The etch step (*O)3SiF + CH3F(g) → (*O)2SiF2 + *OCH3 (CH3F breaking the Si-O back bond) on amorphous SiO₂ surface with 4.1 fluorine atoms per square nanometer (at the Si that starts bonded to F at 1.56, O at 1.61, O at 1.62 and O at 1.64 Å, whose 1.61 Å bond breaks, 1.45 nm² cell) was studied in transition-state theory on HSE06-D3(BJ)//r2SCAN+rVV10 with a ωB97M-V cluster correction (remark: r2SCAN+rVV10 missed its lab check on barriers; one patch of a glass that a learned potential made; one site of one small amorphous model; other bonds change too; the surface is metastable, as it has a lower form), where its log10 of the rate of crossing the barrier in s⁻¹ (from the gas at 1 Torr, per free site, 25 °C) equals -40.1, its log10 of the rate of crossing the barrier in s⁻¹ (from the gas at 1 Torr, per free site, 250 °C) equals -22.0, its log10 of the rate of crossing the barrier in s⁻¹ (from the gas at 1 Torr, per free site, 600 °C) equals -12.1, its log10 of the rate constant of crossing the barrier in s⁻¹ (from the adsorbed state, 25 °C) equals -34.4, its log10 of the rate constant of crossing the barrier in s⁻¹ (from the adsorbed state, 250 °C) equals -14.6 and its log10 of the rate constant of crossing the barrier in s⁻¹ (from the adsorbed state, 600 °C) equals -4.0.
Within transition-state theory on r2SCAN+rVV10, the etch step H2O2(g) → H2O (near the surface, with no covalent bond to it) + O (on the site's own Si and its neighbour H), with the surface's Si-H parted (the first reaction of H2O2 near the Si-Si back bond of (*Si)(*SiH)2SiH) on H-terminated Si(110) (one H per surface Si atom) (1.25 nm² cell) (remark: this method missed its lab check on barriers; another bond may react more easily) is found to have a log10 of the rate of crossing the barrier in s⁻¹ (from the gas at 1 Torr, per free site, 25 °C) of -6.1, a log10 of the rate of crossing the barrier in s⁻¹ (from the gas at 1 Torr, per free site, 250 °C) of -2.2, a log10 of the rate of crossing the barrier in s⁻¹ (from the gas at 1 Torr, per free site, 600 °C) of 0.2, a log10 of the rate constant of crossing the barrier in s⁻¹ (from the adsorbed state, 25 °C) of -0.2 and a log10 of the rate constant of crossing the barrier in s⁻¹ (from the adsorbed state, 250 °C) of 4.9.